Simulation summary

| Formula | Case | Method | Remark | Result |
|---|---|---|---|---|
| amorphous HfO2 with 6.7 OH per nm² | C atom (in C8H25N4Zr; bonded to 3 H and N; one of 8 alike) of reacted Zr(NMe2)4 (turned into C8H25N4Zr (with H from the slab, on Hf and O)), coverage 0.84 per nm² | r2SCAN ΔSCF on r2SCAN+rVV10 geometries | not checked against measurements; one small patch, and a learned potential made the glass; other products may be lower | core-level shift (CLS) of C 1s relative to C with 3 H and one N as bonded neighbours in the isolated Zr(NMe2)4 molecule -0.42 eV; C 1s initial-state CLS (vs. C bonded to 3 H and N in gas-phase TDMAZr) 0.44 eV; final-state (screening) part of the C 1s shift (relative to C bonded to 3 H and N in gaseous Zr(NMe2)4) -0.86 eV |
| clean (0001) surface of ruthenium | C atom (bonded to H, 2 C and Hf, and to Ru of the surface) of intact adsorbed HfCp2Cl2, θ = 0.99 nm⁻² | r2SCAN ΔSCF on r2SCAN+rVV10 geometries | not checked against measurements; at best metastable, as a reacted form is lower | core-level C 1s binding-energy shift (relative to C bonded to H, 2 C and Hf in gaseous HfCp2Cl2, after adding the adsorbate-free surface's work function) -0.87 eV; initial-state part of the C 1s shift (relative to C bonded to H, 2 C and Hf in gaseous HfCp2Cl2, after adding the adsorbate-free surface's work function) 1.50 eV; final-state (screening) part of the C 1s shift (relative to C bonded to H, 2 C and Hf in gaseous HfCp2Cl2, after adding the adsorbate-free surface's work function) -2.37 eV |